Calculated properties

hexagonal Pd<sub>3</sub>Ca<sub>2</sub>Sb (P6<sub>3</sub>/mmc, No. 194), (10-10) surface plane, 9.7 Å thick / DFT-r2SCAN / work function Φ 2.89 eV
orthorhombic Zn<sub>4</sub>Ca<sub>3</sub> (Immm, No. 71), (010) surface plane, 8.8 Å thick / r²SCAN+rVV10 / electronic density of states near the Fermi level (within about 0.2 eV) 0.783 states/eV per atom